Computed values

Within optB88-vdW//rev-vdW-DF2, HCN* → CH* + N* on Ru(101̄5) (remark: the same calculation in rev-vdW-DF2 missed its lab check) is found to have an activation energy from the adsorbed reactant of 0.86 eV and a transition-state energy referenced to the vapour-phase reactant of -1.64 eV.
Within RPBE//rev-vdW-DF2, the reaction AlCl3F* → AlCl2F* + Cl* on Al/Rh-terminated RhAl(110) is found to have an activation energy from the adsorbed reactant of 0.56 eV.
Within RPBE//rev-vdW-DF2, SiH₂OCH(CH₂N(CH₃)₂)(CH₃)(a) fragmentation to SiHOCH(CH₂N(CH₃)₂)(CH₃)(a) + H(a) on (111)-oriented NiSi₂ with a terminating layer of Si is found to have an activation energy from the adsorbed reactant of 0.87 eV.
Within r2SCAN+rVV10//rev-vdW-DF2, the dissociation of CCCC* into CCC* and C* on Ni-terminated δ-Ni₂Si(100) (lattice parameters b < a < c) (remark: the same calculation in rev-vdW-DF2 missed its lab check) is found to have an activation energy from the adsorbed reactant of 2.01 eV.
the reaction CH3C(CH)NC* → CH3C(C)NC* + H* on Ni(111) was studied in rev-vdW-DF2 (remark: this method missed its lab check), where its activation energy from the adsorbed reactant equals 0.37 eV.
Within RPBE//rev-vdW-DF2, the elementary step CH₃CH(CH₂)CH₃* → CH₃CH(CH)CH₃* + H* at the Al/Ni-terminated (110) surface of NiAl is found to have an activation energy from the adsorbed reactant of 0.90 eV.
CH₃CHI* → CH₃CH* + I* on Cu(111) was studied in optB88-vdW//rev-vdW-DF2 (remark: the same calculation in rev-vdW-DF2 missed its lab check), where its activation energy from the adsorbed reactant equals 0.12 eV.
Within optB88-vdW//rev-vdW-DF2, the fragmentation of the cyclic adsorbate C(CH₂CH₃)(SiCl₂)CHCHCHCH into ethyl-Cp and SiCl₂ adspecies on the silicon-terminated (111) facet of CoSi₂ (remark: the same calculation in rev-vdW-DF2 missed its lab check) is found to have an activation energy from the adsorbed reactant of 0.67 eV.
the dissociation of adsorbed MoF into adsorbed Mo and F on Mo(321) was studied in RPBE//rev-vdW-DF2, where its activation energy from the adsorbed reactant equals 0.44 eV.
the reaction AlH3(N(CH3)3)* → AlH3* + N(CH3)3* on Al/Sc-terminated Al3Sc(111) precovered with 10.3 Sc per nm² (supercell area of 1.16 nm²) was studied in RPBE//rev-vdW-DF2 (remark: it may split as it lands; further bonds break past the saddle), where its activation energy from the adsorbed reactant equals 0.52 eV.
Within RPBE//rev-vdW-DF2, CH₂CHCH₂O* → CH₂CHCHO* + H* on Rh(111) is found to have an activation energy from the adsorbed reactant of 0.27 eV.
Within RPBE//rev-vdW-DF2, the reaction CH3NCH* → CH3N* + CH* on Al-terminated Al3Ta(110) is found to have an activation energy from the adsorbed reactant of 1.26 eV.